We ran RPBE//rev-vdW-DF2 on the reaction RuCp(CO)* → Ru(CO)* + (Cp)* on Ru(10-11) (remark: this method puts whole depositions too far uphill) and found that its reaction energy (each species adsorbed separately) is 0.43 eV.
We ran LAK on r2SCAN geometries on the 14 Zn atoms in amorphous mixed oxide of indium, gallium and zinc in the atomic proportions 2:2:1 (quenched, defect-free, sample ID 2) (remark: such values missed their lab check; a learned potential made the glass) and found that its mean size of the quadrupole coupling C_Q of ⁶⁷Zn (over all) is 19.8 MHz, its mean size of the quadrupole coupling C_Q of ⁶⁷Zn (over the 11 bonded to 4 O) is 21.6 MHz and its mean size of the quadrupole coupling C_Q of ⁶⁷Zn (over the 3 bonded to 5 O) is 13.0 MHz.
When the elementary step BH3* + F* → BH2* + HF* on Mo(111) is calculated with RPBE//rev-vdW-DF2, the activation barrier from the separately adsorbed reactants is 1.41 eV.
When aqueous [Ta(C2H3O2)(OH)5]⁻ (octahedral, singlet, ligand bound by 1 carboxyl O; ligand, in any protonation state: acetate) is calculated with B3LYP-D4/C-PCM with no outer waters, the highest harmonic wavenumber is 3838 cm-1.
We ran HSE06-D3(BJ)//r2SCAN+rVV10 on the reaction SiHCl3(g) → SiHCl2* + Cl* (dissociative adsorption; the two halves go to the two atoms of one dimer) at whichever two nearby dimer atoms give the lowest path (bare Si and bare Si) on bare Si(001)-(2×1) surface, biaxial strain +3.0% (2.51 nm² simulation cell) (remark: r2SCAN+rVV10 missed its lab check on barriers; a barrierless path may exist) and found that its activation barrier (from the adsorbed state) is 0.09 eV, its transition-state energy (relative to the separated reactants) is -0.43 eV, its reverse barrier is 2.24 eV and its overall barrier (largest rise from any state to a later one) is 0.09 eV.
When the reaction Si-OH + NH3 → Si-NH2 + H2O of one molecule with one Si-OH bond in amorphous SiO2 with one OH group per six Si atoms (Si36O75H6 model) (at one 1.61 Å bond picked as typical, with the attacked Si bonded to 4 O, and the leaving O to 1 H and 1 Si at an angle of 123° to the bond, before the molecule comes) is calculated with r2SCAN+rVV10 (remark: the glass is a bond-switching model), the Bader charge of the attacked Si is 3.26 e and the Bader charge of the leaving O is -1.47 e.
When a Si atom (in C3H9Si; bonded to 3 C, and to O of the surface) of the adsorbed product of the step O-H* + SiMe3Cl → O-SiMe3* + HCl on hydroxyl-covered (0001) face of alpha-Al2O3 bearing 15.3 bridged OH groups per square nanometre (surface concentration Γ = 0.73 nm⁻²) is calculated with PBEsol ΔSCF on r2SCAN+rVV10 geometries (remark: not checked against measurements; the product may have lower forms), the core-level Si 2p3/2 binding-energy shift (relative to Si bonded to 3 C and Cl in gaseous SiMe3Cl) is -2.01 eV.
We ran RPBE//rev-vdW-DF2 on the reaction Hf(N(CH3)2)(NH)* → Hf(HN(CH3)2)N* on Hf/N-terminated HfN(100) (remark: the program warned about an electronic state) and found that its activation barrier from the adsorbed reactant is 1.57 eV.
When a 4-atom Ir cluster on monolayer WSe2 (unreacted with the surface) is calculated with HSE06+D3(BJ)//r2SCAN+rVV10 (remark: the same calculation in r2SCAN+rVV10 missed its lab check), the energy of the heaped or upright form less the flat-lying form is -0.80 eV.
When a Ga atom (with a share of the trapped electrons; neighbours O at 1.86, 1.89 and 1.94 Å; nearest metal In at 2.71 Å; 1.7 Å from the defect) at an O vacancy (charge 0; the missing O was bonded to 3 In and 1 Ga; nearest metals In at 1.7 Å, Ga at 1.7 Å, In at 2.6 Å, In at 2.8 Å and In at 3.5 Å) in amorphous mixed oxide of indium, gallium and zinc in the atomic proportions 3:1:1 is calculated with HSE06 ΔSCF on r2SCAN geometries (remark: not checked against measurements; a learned potential made the glass), the core-level Ga 2p binding-energy shift (relative to its element's mean in the defect-free film) is -0.49 eV.
We ran optB88-vdW//rev-vdW-DF2 on SiF3N(CH3)2* → N(CH3)2* + SiF3* on TiSi2(021) (C49, Si-term., a < c < b) (remark: not checked against measurements) and found that its reaction energy (each species adsorbed separately) is -0.62 eV.
When a freestanding (011)-oriented HfO2 thin film 6 cation layers thick, cut from the ferroelectric orthorhombic Pca2_1 phase (polarized along c, with F⁻ adsorbates on the positive surface and fluorine substituted for oxygen on the negative, each at a coverage of 1 per 37 Å²) is calculated with r2SCAN+rVV10 (remark: not checked against measurements), the effective coordination number in cation layer 1 (counted from the polarization's positive face) is 5.5, the effective coordination number in cation layer 2 (counted from the polarization's positive face) is 6.5, the effective coordination number in cation layer 3 (counted from the polarization's positive face) is 6.8, the effective coordination number in cation layer 4 (counted from the polarization's positive face) is 6.6, the effective coordination number in cation layer 5 (counted from the polarization's positive face) is 6.8 and the effective coordination number in cation layer 6 (counted from the polarization's positive face) is 5.3.